Calculated properties

Calculations on the 12 O atoms (those within 4 Å of the defect) at an O vacancy holding one H (charge -1; as H on metal; the missing O was bonded to 2 Ga and 1 Zn; nearest metals Ga at 1.9 Å, Zn at 1.9 Å, Ga at 2.4 Å, Zn at 3.2 Å and Ga at 3.3 Å) in a-GaZnO (Ga:Zn = 1:1) with r²SCAN (remark: not checked against measurements; a learned potential made the glass; metals trap two of the electrons, and in HSE06 such forms are almost never as stable as charge +1; without the cell's charged background, about 0.2 eV higher per unit of positive charge) yield a mean initial-state O 1s binding-energy shift (relative to the same atoms without the defect) of -0.18 eV. With RPBE ΔSCF on r2SCAN+rVV10 geometries, we obtain for a surface Ni atom (bonded to 5 Si, and to 2 C of the adsorbate; 0.2 Å above the adsorbate-free surface's top heavy atom) beside reacted MgCp2 (split into C5H5Mg (on Ni) and C5H5 (on Ni and Si)) on clean NiSi(010) (Pnma setting, b the shortest axis) (surface concentration Γ = 0.89 nm⁻²) (remark: its lab check passed, but had no case like this; the thin slab distorts; the surface is metastable, as it has a lower form; its calibration, in a metal, may not carry over; other products may be lower) a core-level Ni 2p3/2 binding energy (from the Fermi level, calibrated to one measured line) of 852.80 eV. Calculations on CHCHCCCH on the Co/Si-terminated CoSi(100) surface at an initial Si adatom coverage of 16.2 nm⁻² (surface cell area 1.17 nm²) with RPBE//rev-vdW-DF2 (remark: the same calculation in rev-vdW-DF2 missed its lab check on clean surfaces; the surface itself rearranges; the layer rearranges into a lower form than its reference; an adsorbed state may be short-lived; the layer is metastable) yield a formation energy (against CH4(g) and H2(g)) of 7.43 eV and a change in adsorption energy from the clean surface (positive if weaker) of -0.43 eV. Calculations on an extra Na atom in amorphous SiOₓ with x = 1.5 (q = +1 e, Fermi level in mid-gap, arithmetic mean over the global-minimum sites of the cells) with PBEsol on r2SCAN geometries (remark: not checked against measurements; the glass is a bond-switching model) yield a solution energy (against bulk Na) of -0.90 eV and a solution energy (against a free Na atom) of -2.06 eV. Calculations on the gas-phase EI fragmentation pathway SbF2Cl + e⁻ → SbF2 + Cl⁺ + 2e⁻ with B2GP-PLYP-D3(BJ)//ωB97X-D3(BJ) (remark: not checked against measurements) yield a thermochemical threshold energy at 0 K of 16.45 eV. Calculations on Mg-doped wurtzite ZnO with Mg on 16.7% of cation sites ((0001) film, 0% epitaxial strain, one Zn40Mg8O48 SQS supercell, single-domain state) with GGA-PBEsol (remark: not checked against measurements) yield a piezoelectric constant e33 of 1.30 C/m², a piezoelectric constant e31 of -0.64 C/m², a piezoelectric constant e15 of -0.48 C/m² and a piezoelectric constant e31,f of a clamped film of -1.31 C/m². With PBE0-D3(BJ)//ωB97X-D3(BJ), we obtain for the gas-phase dissociative ionization e⁻ + BMe(OMe)2 → B(OMe)2⁺ + CH3 + 2 e⁻ (remark: not checked against measurements) a thermochemical threshold energy at 0 K of 10.48 eV. Calculations on an O atom (bonded to 3 In and 1 Ga at 1.85 to 2.43 Å) in amorphous multicomponent oxide with In, Ga and Zn cations in a mole ratio of 3:1:1 (non-defective cell, melt-quench realization 1) with r²SCAN (remark: such values missed their lab check; a learned potential made the glass) yield a quadrupole coupling C_Q of ¹⁷O of 3.00 MHz and a field-gradient asymmetry η of 0.64. Calculations on the reaction IrCl(CO)2* → IrCl(CO)* + CO* on Al/Ir-terminated IrAl(110) with rev-vdW-DF2 (remark: this method puts whole depositions too far uphill) yield a reaction energy (each species adsorbed separately) of -0.68 eV. Calculations on the recoil ejection of H from the surface of Ru(0001), with a full layer of H in fcc hollows (outermost surface H, 3-fold coordinated to Ru, one run after a 2.982 eV kick straight out along the normal, lateral cell area 1.01 nm², 0 K) with r2SCAN molecular dynamics yield a gain in potential energy (at 2.33 fs) of 0.59 eV, a gain in potential energy (at 5.17 fs) of 1.71 eV, a gain in potential energy (at 9.47 fs) of 2.50 eV and a gain in potential energy (at 14.95 fs) of 2.72 eV. Calculations on anatase TiO2 with 1 Bi for Ti and 1 interstitial H in 8 formula units (lowest arrangement found, stress-free, space group P1, the ideal anatase cell's axes a ≤ b, single domain at 0 K and fixed strain) with GGA-PBEsol (remark: the same calculation in r2SCAN+rVV10 missed its lab check; the cell is polar, so this may be a frozen ferroelectric's response) yield a lowest principal static permittivity of 28.5, a middle principal static permittivity of 41.1 and a highest principal static permittivity of 76.8. Calculations on an F atom (in FS; bonded to S) of reacted SF4 (split into FS (on Ru), F (on Al) and 2 × F (on Al and Ru)) on pristine RuAl (110) facet (surface concentration Γ = 1.00 nm⁻²) with r2SCAN+rVV10 (remark: other products may be lower) yield a bond length F-S of 1.68 Å and a height above the adsorbate-free surface's top heavy atom of 2.9 Å. Calculations on the reaction SiH2Cl* → SiH2* + Cl* (decomposition of an adsorbed fragment; the group's Cl moves to a surface Si atom that is three or more bonds from its site, and its Si atom bonds to a surface Si atom that is two bonds from its site) at the two atoms of one dimer (Si-SiH2Cl and Si-Cl) on otherwise clean Si(001)-2×1 with an in-plane strain of −3.0% (2.22 nm² surface cell) with r2SCAN+rVV10 (remark: a state with two lone dangling bonds may have a lower, spin-polarized form) yield a length of the new Cl-Si bond in the product of 2.08 Å and a length of the new Si-Si bond in the product of 2.39 Å. With r²SCAN, we obtain for an O atom (bonded to 1 Ga and 2 Zn; 3.61 Å from the defect) at an O vacancy holding two H (charge +2; as one H on metal and a hydroxyl; the missing O was bonded to 1 In, 1 Ga and 1 Zn; nearest metals Ga at 1.6 Å, Zn at 2.0 Å, Zn at 3.0 Å, In at 3.0 Å and In at 3.6 Å) in low-density amorphous InGaZnO4 (5.24 g/cm³) (remark: not checked against measurements; a learned potential made the glass; without the cell's charged background, about 0.2 eV higher per unit of positive charge; with the core hole its sign may differ) an initial-state O 1s binding-energy shift (relative to its element's mean in the defect-free film) of -0.30 eV and an initial-state O 1s binding-energy shift (relative to the same atom without the defect) of 0.07 eV. With r2SCAN+rVV10//rev-vdW-DF2, we obtain for CH2CCCCH2 adsorbed on Sc/Si-terminated ScSi(010) (axes c < a < b) (remark: the same calculation in rev-vdW-DF2 missed its lab check) an adsorption energy (negative if bound) of -3.64 eV and a formation energy (against CH4(g) and H2(g)) of 6.49 eV. Calculations on the reaction MoCp2* + H* → Mo(Cp)* + CpH* on Mo(111) with RPBE//rev-vdW-DF2 (remark: the saddle is only one stage's, and another may be higher; DFT didn't follow the whole path) yield an activation barrier from the separately adsorbed reactants of 1.39 eV. Calculations on the decomposition of surface-bound CH3CH2NHCH3 to surface-bound CH3CHNHCH3 and hydrogen adatom on Ir(111) with harmonic transition-state theory on r2SCAN+rVV10//rev-vdW-DF2 (remark: the same calculation in rev-vdW-DF2 missed its lab check on barriers) yield a log10 of the forward rate constant in s⁻¹ (200 °C) of 6.9, a log10 of the forward rate constant in s⁻¹ (300 °C) of 8.0, a log10 of the forward rate constant in s⁻¹ (400 °C) of 8.7, a log10 of the backward rate constant in s⁻¹ (300 °C, per site at unit coverages) of 3.6 and a log10 of the reaction probability per collision from the gas (300 °C) of 0.0. Calculations on the gas-phase dissociation N2F4 → NF2 + NF2 (parent molecule: tetrafluorohydrazine) with CCSD(T)//ωB97X-D3(BJ) (remark: not checked against measurements) yield a bond dissociation energy at 0 K of 0.85 eV. With rev-vdW-DF2, we obtain for a single oxygen atom substituted into the palladium lattice 1.9 Å beneath the (100) face (O displaced from the lattice site after relaxation) (remark: this method missed its lab check on pure metals; metastable, as the impurity lies over 1 eV lower away from the site) a substitution energy (O taken from gaseous H2O minus H2, Pd returned to solid Pd) of 3.35 eV and a segregation energy (from the like site 3.9 Å deep, negative if this site is favored) of 0.03 eV. With r2SCAN+rVV10, we obtain for wurtzite AlN with Zr on 6.25% of the cation sites and compensating vacancies on 2.08% of the cation sites ((0001) film at -1% biaxial strain, one quasi-random Al44Zr3N48 cell) a mean Born effective charge of Al (perpendicular to c) of 2.56 e, a mean Born effective charge of Al (along c) of 2.72 e, a mean Born effective charge of Zr (perpendicular to c) of 3.74 e, a mean Born effective charge of Zr (along c) of 4.21 e, a mean Born effective charge of N (perpendicular to c) of -2.58 e and a mean Born effective charge of N (along c) of -2.75 e. With HSE06//r2SCAN+rVV10, we obtain for the reaction HCl(g) → HCl(surface, split or whole) on HCl-dosed SiO2 (101) surface (α-cristobalite, initially 4.9 ≡Si-OH per nm², all single silanols) after adsorption of 3.7 HCl per nm² (1.63 nm² surface cell) (remark: not checked against measurements) a mean reaction energy (from zero up to this coverage) of -0.34 eV and a mean reaction energy (from 2.5 per nm² up to this coverage) of -0.26 eV. Calculations on HfI4 adsorbed on a full inhibitor layer of acetylacetone (enol) (bound by Hacac + NH2* → C5H7O2* + NH3; 3.4 per nm²) on a-Si3N4 with an areal density of 4.3 per nm² for NH2 and 4.3 per nm² for NH (1.16 nm² slab cell, gas phase at 10 Pa) with transition-state theory on HSE06-D3(BJ)//r2SCAN+rVV10 (remark: not checked against measurements; one patch of a glass that a learned potential made; the slab has a lower form; with estimated vibrations) yield a log10 of the equilibrium fractional coverage by the intact molecule, ignoring reactions (250 °C) of -0.3. With PBEsol on r2SCAN geometries, we obtain for an Cu atom inserted into amorphous MgAl2O4 (averaged over cells with only the lowest-energy site of each counted) (remark: not checked against measurements; a learned potential made the glass) a transition level above valence band (+2/+1) of 0.30 eV and a transition level above valence band (+1/-1) of 3.06 eV. Calculations on an O atom (neighbours Zn at 1.97 Å (which has 4 O), Zn at 2.06 Å (5 O), In at 2.09 Å (6 O)) in amorphous multicomponent oxide with In, Ga and Zn cations in a mole ratio of 5:1:6 (pristine structure from quench run 3, 1 eV line broadening, absolute energy scale set by the measured peak of ZnO) with r2SCAN with half a core hole (remark: such values missed their lab check; a learned potential made the glass) yield a peak energy of the O K-edge absorption (5th of 5 peaks) of 545.8 eV. With PBE0-D3(BJ)/SMD//B3LYP-D4 with no outer waters, we obtain for the aqueous conversion of [Cd(C3H3N2)(H2O)5]⁺ (octahedral, singlet, ligand bound by 1 ring N) to [Cd(C3H4N2)(OH)(H2O)3]⁺ (square pyramidal, singlet, ligand bound by 1 ring N, protonated at ring N) (balanced by liquid water; ligand, in any protonation state: pyrazole) (remark: not checked against measurements) a standard Gibbs energy change at 25 °C of -0.1 kJ/mol. Calculations on the [Fe(H2NSO3)(H2O)5]²⁺ complex in water (octahedral, sextet, ligand bound by 1 sulfuryl O; ligand, in any protonation state: sulfamate) with ωB97M-V/SMD//B3LYP-D4 with no outer waters yield an intrinsic atomic orbital charge on Fe of 1.99 e, an intrinsic atomic orbital charge on the H2NSO3 ligand of -0.64 e, a mean intrinsic atomic orbital charge per water ligand of 0.13 e, an intrinsic atomic orbital charge on the most positive H of 0.456 e and a spin population on Fe of 4.39. With GGA-PBEsol, we obtain for Lu-Ta co-doped m-HfO2 (P21/c), 3.12 cat% Lu and 3.12 cat% Ta (0 GPa, Hf30LuTaO64 quasirandom supercell, single configuration) (remark: not checked against measurements) a mean optical permittivity of 4.97. Calculations on the gas-phase formation of InH(CH3)2 and CH3SiH2SiH3 from In(CH3)3 and Si2H6 via ligand exchange with transition-state theory with Eckart tunneling on CCSD(T)//ωB97X-D3(BJ) (remark: not checked against measurements; its basis overbinds saddles with such heavy atoms, so the barrier is probably too low) yield a log10 of the rate constant in cm³ molecule⁻¹ s⁻¹ (100 °C, high-pressure limit) of -31.6, a log10 of the rate constant in cm³ molecule⁻¹ s⁻¹ (200 °C, high-pressure limit) of -28.1, a log10 of the rate constant in cm³ molecule⁻¹ s⁻¹ (300 °C, high-pressure limit) of -25.8 and a log10 of the rate constant in cm³ molecule⁻¹ s⁻¹ (400 °C, high-pressure limit) of -24.2. Calculations on the N_i defect in 4H-carborundum (dopant-favourable growth limit, μ_N − μ_N(elemental) = -1.79 eV) with r2SCAN with HSE06 band edges (remark: a lower state may be missing; not checked against measurements) yield a formation energy with Fermi level at valence band top (charge +2) of 4.45 eV, a formation energy with Fermi level at valence band top (charge +1) of 4.74 eV, a formation energy with Fermi level at valence band top (charge 0) of 5.74 eV, a formation energy with Fermi level at valence band top (charge -1) of 7.98 eV and a formation energy with Fermi level in mid gap of 5.74 eV. With r²SCAN, we obtain for Ni on Al's site in alpha-Al2O3 (R-3c) (charge -1, 2 unpaired electrons) an on-site force constant of Ni (softest direction) of 15.9 eV/Å², an on-site force constant of Ni (intermediate direction) of 19.3 eV/Å² and an on-site force constant of Ni (stiffest direction) of 19.3 eV/Å². Calculations on Ge migration along the Σ5 (210)[001] symmetric tilt grain boundary in fcc Cu with RPBE (remark: the same calculation in r2SCAN missed its lab check) yield a segregation energy from its most stable site in bulk Cu (negative if bound) of -0.35 eV. With r2SCAN+rVV10, we obtain for wurtzite AlN with Ti on 4.17% of the cation sites and C on 4.17% of the anion sites (unstressed, one Al46Ti2C2N46 SQS, +P to −P along the lowest unconstrained path located, 48 f.u. switched) a volume per cation site (at the transition state) of 21.38 Å³, a c/a ratio (at the transition state) of 1.605 and a theoretical band gap (at the transition state) of 3.7 eV.